Calculated properties

| crystal | space group | system | functional | remark | result |
|---|---|---|---|---|---|
| bare amorphous Al2O3 | - | ligand transfer O* + MoF6 → O-MoF5* + F*, which hands F to a top Al atom (originally bonded to 3 O), 1.11 nm² cell | rev-vdW-DF2//r²SCAN+rVV10 | not checked against measurements; a halogen has also taken the site of a surface O; one patch of a glass that a learned potential made | reaction energy (from the separated reactants to the product, at the best site found) -2.38 eV |
| bare Cu(110) surface | - | ordered monolayer of the amine C4H11N (R-NH2 → RNH2*, R = butyl), 5.58 × 10¹⁴ molecules/cm², 1 per cell | rev-vdW-DF2 | this kind of calculation missed its lab check | monolayer thickness (from the uncoated surface's top atom to the molecules', not counting H) 7.1 Å |
| one Ne atom interacting with a free-standing 1H-MoSe₂ monolayer containing one V_Se on its top face | - | in its potential minimum located within the opening | HSE06-D3(BJ) on r²SCAN+rVV10 geometries | new bonds form within the sheet | calculated gap between the filled and empty levels at Γ (in a periodic sheet of 80 atoms) 1.15 eV |
| a-In-Ga-O (cation ratio In:Ga = 1:1) | - | Ga atom (neighbours O at 1.81, 1.88 and 1.97 Å; H at 1.56 Å; nearest metal Ga at 2.77 Å; 1.56 Å from the defect) at an O vacancy holding one H (charge -1; as H on metal; the missing O was bonded to 1 In and 2 Ga; nearest metals Ga at 2.0 Å, Ga at 2.2 Å, In at 2.3 Å, In at 2.8 Å and In at 3.5 Å) | LAK ΔSCF on r²SCAN geometries | not checked against measurements; a learned potential made the glass; metals trap two of the electrons, and in HSE06 such forms are almost never as stable as charge +1; includes a lasting rearrangement of the glass; without the cell's charged background, about 0.2 eV higher per unit of positive charge | core-level Ga 2p binding-energy shift (relative to its element's mean in the defect-free film) 0.36 eV |
| gas-phase dissociative electron attachment e⁻ + GeMe3(NCO) → GeMe3 + NCO⁻ | - | - | CCSD(T)//ωB97X-D3(BJ) | not checked against measurements | thermochemical threshold energy at 0 K 1.04 eV |
| aluminium nitride | - | N interstitial adjacent to B replacing Al, charge +1, spin 1, about Cs symmetry, nucleus: Al with 4 N at 1.87 to 1.90 Å, 4.2 Å from the atom with the most spin, mean of 2 alike | r²SCAN on HSE06 geometries | the ground state is unsure; the isotropic part lacks core polarization | isotropic ²⁷Al hyperfine coupling a 8.00 MHz; axial ²⁷Al hyperfine coupling b (A∥ = a + 2b) 0.97 MHz |
| reaction Ir(C2H4)2(acac)* → Ir(CH3C(O)CC(CH3)O)(C2H4)2* + H* on Ir(111) precovered with 5.6 NH per nm² | - | 1.61 nm² cell, acac: acetylacetonate | harmonic transition-state theory on optB88-vdW//rev-vdW-DF2 | the same calculation in rev-vdW-DF2 missed its lab check on clean surfaces' barriers; the layer has a lower arrangement that the search missed; the layer rearranges into a higher form than its reference, and a lower one may exist; the search may have missed a lower arrangement of the layer; may be too fast, as any rise to the separated fragments isn't counted | log10 of the forward rate constant in s⁻¹ (200 °C) 1.4; log10 of the forward rate constant in s⁻¹ (300 °C) 3.6; log10 of the forward rate constant in s⁻¹ (400 °C) 5.1; log10 of the reaction probability per collision from the gas (300 °C, if the layer doesn't block it) -5.1 |
| a-Si:H with 10 at.% H (H₁₂Si₁₀₈ model) | - | reaction Si-Si + H2S → Si-SH + H-Si of one molecule with one Si-Si bond, at one 2.29 Å bond picked as typical, with the attacked Si bonded to 1 H and 3 Si, and the leaving Si to 4 Si at angles of 103°, 113° and 123° to the bond, in the product | r²SCAN+rVV10 | a learned potential made the glass; other bonds change too; the attacked bond doesn't fully break | Bader charge of the attacked Si 0.72 e; Bader charge of the leaving Si -0.10 e; Bader charge of the molecule's S -0.57 e; Bader charge of the transferred H -0.74 e |
| gaseous InEtCl2 | - | name: dichloro(ethyl)indium | G0W0@ωB97X-D3(BJ)//ωB97X-D3(BJ) | - | binding energy of occupied level 1 (counted from the highest, with levels of like energy grouped) 10.4 eV |
| SiHCl₃* → SiCl₃* + H* step on Si-terminated CoSi₂(111) at a CH₂CHCH₂ precoverage of 6.3 nm⁻² | - | A = 1.12 nm² | harmonic transition-state theory on RPBE//rev-vdW-DF2 | the barrier may be too high, as the path starts above the reactants' lowest state; the surface itself rearranges; the layer rearranges into a higher form than its reference, and a lower one may exist; the search may have missed a lower arrangement of the layer; the barrier may be too low, as DFT didn't follow the whole path; may be too fast, as any rise to the separated fragments isn't counted | log10 of the reaction probability per collision from the gas (300 °C, if the layer doesn't block it) -30.3 |
| a-Ga-Zn-O (cation ratio Ga:Zn = 1:5) | - | O atom (neighbours Ga at 1.85 Å (which has 4 O), Zn at 1.93 Å (4 O), Zn at 1.96 Å (4 O); 3.1 Å from the defect) at an O vacancy (charge 0; the missing O was bonded to 4 Zn; nearest metals Zn at 1.6 Å, Zn at 1.7 Å, Zn at 1.9 Å, Zn at 2.4 Å and Zn at 3.1 Å), spectral broadening 1 eV, measured ZnO peak used as the energy calibration standard | LAK with a full core hole on r²SCAN geometries | not checked against measurements; a learned potential made the glass | peak cross-section of the O K-edge absorption (1st of 2 peaks) 1.11 Mb; peak cross-section of the O K-edge absorption (2nd of 2 peaks) 0.41 Mb |
| ZrSSe(S-Zr-Se)/ZrSe₂ on sliding AbC AcB → AbC BaC, ZrSSe on top and its atoms listed from the bottom | - | site order bottom to top, uppercase = anion, coherently strained layers | HSE06-D3(BJ) on r²SCAN+rVV10 geometries | not checked against measurements | change in the electrostatic potential step (vacuum above minus below) -46.9 mV; switchable 2D polarization (half the magnitude of the change in the vertical dipole per area) 0.207 pC/m |
| tungsten mononitride | No. 221 | Pd replacing N, element-rich limits at μi = μi(pure element) or where a vacancy formation energy reaches zero, other compounds neglected | optB86b-vdW on r²SCAN geometries | not checked against measurements | solution energy (W-rich, Pd from bulk Pd) 3.01 eV; solution energy (N-rich, Pd from bulk Pd) 4.10 eV |
| Ti diffusion along the Σ11 (113)[1-10] symmetric tilt grain boundary in bcc Mo | - | - | DFT (PBEsol) | the same calculation in r2SCAN missed its lab check | activation energy including any defect formation (along [1-10]) 2.62 eV; activation energy including any defect formation (along [33-2]) 2.86 eV; activation energy in the easiest direction minus the bulk's -1.76 eV; activation energy in the easiest direction minus the bulk's, plus the segregation energy -1.97 eV |
| amorphous InGaZnO4 | - | In atom (neighbours O at 2.10, 2.20, 2.23, 2.24 and 2.41 Å; H at 1.80 Å; nearest metal Zn at 3.09 Å; 1.8 Å from the defect) at an O vacancy with one H 3.4 Å away (charge -1; as H on metal; the missing O was bonded to 3 In and 1 Ga; the metals nearest to the vacant site are Ga at 1.5 Å, Zn at 1.9 Å, Ga at 2.2 Å, Zn at 3.2 Å and Ga at 3.3 Å) | HSE06 on r²SCAN geometries | such values missed their lab check, which had only other elements; a learned potential made the glass; metals trap two of the electrons, and in HSE06 such forms are almost never as stable as charge +1 | quadrupole coupling C_Q of ¹¹⁵In -302 MHz; field-gradient asymmetry η 0.73 |
| C vacancy near the SiO₂/SiC (4H) interface on the polar faces, structure model 3 | - | SiO₂ on silicon-face (0001) 4H-SiC, site in the SiC 3.8 Å away from interface 1, with 4 nearest-neighbour Si | HSE06 hybrid DFT | one site in one model | net spin moment (charge state -1) 1 μB; shortest distance across the vacancy, Si-Si (charge state -1) 2.56 Å; largest Hirshfeld spin of one atom, on Si (charge state -1) 0.20 μB |
| W | Im-3m | randomly placed Nb atoms on W sites, 25.0 per 100 lattice sites | DFT (PBEsol) | - | root-mean-square displacement of the atoms from their lattice sites 0.03 Å; largest principal strain against the perfect crystal at equal volume (in any cell, uncertain by up to 2 points) 0.2 % |
| Si(111), with one OH on each top Si atom | - | ordered monolayer of the silanetriol C4H12O3Si (O-H* + R-Si(OH)3 → O-Si(OH)2R* + H2O, R = butyl), 3.91 molecules per nm², 2 per cell | BEEF-vdW on rev-vdW-DF2 geometries | this kind of calculation missed its lab check; such changes were mostly too negative; the silanes aren't cross-linked | change in work function on coating (the step in the vacuum level, with no band bending) 0.34 eV |
| a-In-Ga-O (cation ratio In:Ga = 1:5) | - | O atom (bonded to 1 In and 2 Ga; 3.24 Å from the defect) at an O vacancy holding two H (charge 0; as two H on metals; the missing O was bonded to 1 In and 2 Ga; nearest metals Ga at 2.0 Å, In at 2.0 Å, Ga at 2.4 Å, Ga at 3.0 Å and Ga at 3.2 Å) | LAK on r²SCAN geometries | such values missed their lab check; a learned potential made the glass | quadrupole coupling C_Q of ¹⁷O 5.74 MHz |
| bixbyite diindium trioxide | No. 206 | oxygen–indium divacancy, In site type: 6 × O at mean 2.19 Å, spin polarization 1 μB at q = +2 and 0 μB at q = +1 | HSE06 hybrid DFT | one charge is never the lowest (negative U); a lower electronic state was found; such barriers missed their lab check, and real ones can be far lower | classical capture barrier from the configuration-coordinate curves (electron capture at charge +2) 0.04 eV; Marcus capture barrier (electron capture at charge +2) 0.03 eV |
| (101) facet of anatase TiO₂, fluorinated with 10.3 F per nm² | - | reaction TiI* + 3 F* → Ti vacancy + TiF3I(g) at a top Ti atom (originally bonded to 4 O and 2 F), cell area 1.16 nm² | ωB97M-V//r²SCAN+rVV10 | not checked against measurements | desorption energy of the etch product 3.66 eV |
| HfO₂ in non-crystalline form | - | reaction Hf-O + H2S → Hf-SH + H-O of one molecule with one Hf-O bond, one representative bond, d(Hf–O) = 2.01 Å, forming ∠Hf–O–Hf = 104° and 137°, attacked Hf bound to 5 O, leaving O to 3 Hf | r²SCAN+rVV10 | this method missed its lab check on reaction energies; a learned potential made the glass; other bonds change too; the search is unsure in glasses with a metal; the attacked bond doesn't fully break | free energy of reaction (each gas at 1 bar, 25 °C) 3.09 eV; free energy of reaction (each gas at 1 bar, 400 °C) 3.78 eV; free energy of reaction (each gas at 1 bar, 900 °C) 4.66 eV |
| OH-terminated amorphous SiO₂ (4.1 OH nm⁻²) | - | band of the antisymmetric deformation of CH3 bonded to C (mixed with the antisymmetric deformation of CH3 bonded to N; scissor of CH2 bonded to C and N; 5 modes per cell) at the reacting site before the step (O)2Hf(NEtMe)2* + H2O → (O)2Hf(NEtMe)(OH)* + HNEtMe (earlier: Hf(NEtMe)4 binds at O-H and loses NEtMe as HNEtMe, then the grafted group loses NEtMe as HNEtMe to another O-H), simulation cell of 1.5 nm² | r²SCAN+rVV10 | not checked against measurements; one small patch, and a learned potential made the glass | infrared intensity (per cell, field normal to the surface) 3.4 km/mol |
| amorphous Ga-Zn oxide (Ga:Zn = 2:1) | - | Ga atom (bonded to 5 O at 1.86 to 2.04 Å), defect-free, quenched sample 7 | r2SCAN meta-GGA | such values missed their lab check; a learned potential made the glass | quadrupole coupling C_Q of ⁷¹Ga -19.0 MHz; field-gradient asymmetry η 0.64 |
| AlN (P63mc) with O on 6.25% of the N sites (3.0×10²¹ cm⁻³) | - | periodic array of neutral dopants, at the undoped r2SCAN lattice, no spin-orbit coupling | LAK on r²SCAN geometries | not checked against measurements | band velocity relative to the undoped band's (corrected for the array's band folding, at the Fermi surface) 0.98; spectral weight kept by the unfolded band (at the Fermi surface) 87 %; share of the band on O (at the Fermi surface) 5.2 %; share of the band on the replaced atom before doping (at the Fermi surface) 1.1 % |
| reaction Ru(dmpd)2* → Ru(dmpd)* + dmpd* on Ru(0001) precovered with 5.0 O per nm² | - | 1.59 nm² cell, dmpd: 2,4-dimethylpentadienyl | RPBE//rev-vdW-DF2 | the clean surface's value is doubtful; the clean surface was searched harder than the layer; DFT didn't follow the whole path; it binds differently on the clean surface | energy of the transition state less that on the clean surface, both relative to the gas 1.01 eV |
| formation of IrHClI(CO)₂ from IrCl(CO)₂ and HI by gas-phase oxidative addition | - | - | collision theory for hard spheres 5 Å across | not checked against measurements; no saddle was found, and the real rate may be far lower; may be far slower at low pressure | log10 of an upper bound on the rate constant in cm³ molecule⁻¹ s⁻¹ (100 °C, high-pressure limit) -9.6; log10 of an upper bound on the rate constant in cm³ molecule⁻¹ s⁻¹ (200 °C, high-pressure limit) -9.6; log10 of an upper bound on the rate constant in cm³ molecule⁻¹ s⁻¹ (300 °C, high-pressure limit) -9.5; log10 of an upper bound on the rate constant in cm³ molecule⁻¹ s⁻¹ (400 °C, high-pressure limit) -9.5 |
| Cd-doped SiGe (F-43m, 7.3×10²⁰ cm⁻³, 3.12% of Si sites substituted) | - | non-SOC calculation, ordered alloy host at its undoped r2SCAN lattice constants, periodic neutral impurity array | r2SCAN meta-GGA | not checked against measurements; its carriers are neither clearly free nor bound | energy of the conduction valley at L relative to the band edge (undoped host) 0.421 eV; change on doping in the energy of the conduction valley at L relative to the band edge 0.017 eV |
| m-HfO₂(010) with TiN(001) top and bottom electrodes and 7.5 additional O atoms per nm² | - | O atom (bonded to 1 Al at 1.83 Å and 2 Hf at 2.02 to 2.19 Å; bonded to the added Al; 1.9 Å into the monoclinic HfO2(010) from the electrode's outer plane) at Al on Ti's site (in the electrode's outer plane) in a stack | PBEsol ΔSCF on r²SCAN geometries | atoms' shifts narrowly missed their lab check; one small model of the interface; the oxide's binding energies are probably too high | core-level O 1s binding energy (from the Fermi level, calibrated to one measured line) 530.22 eV |
| gaseous PH(CF3) | - | name: hydrido(trifluoromethyl)phosphorus | binary-encounter-Bethe (BEB) theory on G0W0 levels//ωB97X-D3(BJ) | not checked against measurements | total electron-impact ionization cross section at 100 eV 8.48 Å²; total electron-impact ionization cross section at 200 eV 7.36 Å²; total electron-impact ionization cross section at 500 eV 4.67 Å²; total electron-impact ionization cross section at 1000 eV 2.93 Å² |
| ruthenium monosilicide | No. 221 | tensile loading in the [221] direction, uniaxial stress state | DFT (PBEsol) | not checked against measurements; in r2SCAN an instability sets in before the peak | engineering tensile strain at the peak stress 25 % |
| gaseous SeMe(NiPr2)⁺ | - | doublet, cation of: (diisopropylamido)(methyl)selenium | ωB97X-D3(BJ) | the ion is at best metastable | Hirshfeld charge on the Se atom 0.37 e; Hirshfeld charge on the methyl ligand 0.16 e; Hirshfeld charge on the diisopropylamido ligand 0.47 e; Hirshfeld spin population on the Se atom 0.41; Hirshfeld spin population on the methyl ligand 0.03; Hirshfeld spin population on the diisopropylamido ligand 0.56 |